- ordered Si0.5Sn0.5 in Fmmm, (001) slab, 11.0 Å slab, dangling bonds saturated with H: r2SCAN meta-GGA electron affinity 4.02 eV
- As2Te3 in P-1, P substituting for Te (6-fold site), 1 in 21: HSE06+D3(BJ) substitution energy 0.72 eV
- CdAl4AsP3S in Pm: PBEsol+D3(BJ) (remark: doubtful: it includes the strain energy of another functional's geometry) formation energy -0.51 eV/atom
- ScPt2Si in Cmcm, (010) slab, 14.6 Å thick film: r2SCAN-L density of states within about 0.2 eV of the Fermi level 0.296 states/eV per atom
- alpha-rhombohedral elemental boron, (10-11) slab, 8.0 Å thick film: SOGGA surface energy 2.64 J/m2
- In8As3Sb5 in P-1: DFT (PBEsol) bulk modulus 59 GPa
- ordered Cd0.2Zn0.8Te in Cm: DD-r2SCANH calculated widest gap near the Fermi level 2.173 eV, calculated gap between filled and empty levels 2.173 eV
- ordered SrS0.8Se0.2 in C2/m, (100) slab, 6.1 Å thick film: DFT-LDA ionization energy 3.28 eV
- TiRu2Ge, (110) film, about 8 Å thick, with Si for the outermost Ge: DFT (PBEsol) work function 4.49 eV
- orthorhombic strontium tin oxide in Pnma, (001) slab, 8.6 Å thick film: HSE06 hybrid DFT electron affinity 4.07 eV
- Hf4CuP in P4/mcc: HSE06 hybrid DFT density of states within about 0.4 eV of the Fermi level 0.643 states/eV per atom
- PtGaSi in F-43m, neutral silicon-on-gallium antisite defect (Si_Ga), calculated in a cell of 48 atoms: MS-PBEl (remark: doubtful) density of states within about 0.4 eV of the Fermi level 0.368 states/eV per atom
- BZrN2Cl in I-4m2, (100) slab, 5.9 Å thick film: HSE06@PBE calculated smallest direct gap 3.547 eV
- Co10NiCu in P3m1: HSE03 density of states within about 0.4 eV of the Fermi level 0.417 states/eV per atom, spin polarisation near the Fermi level -49.77 %, largest spin moment on one atom 2.045 μB
- Ti4InBiN2 in P-6m2, (11-20) surface, 8.0 Å film: r2SCAN+SOC (remark: doubtful: it includes the strain energy of another functional's geometry) surface energy 1.33 J/m2
- SiBiSe3 in R-3, In substituting for Si, 1 in 6: r2SCAN+D3(BJ) (remark: doubtful) net spin moment of the cell 0.125 μB, largest spin moment on one atom 0.015 μB